HSE06 gives F5MoNaORb2 [Fmm2] a computed bandgap energy of 2.16 eV.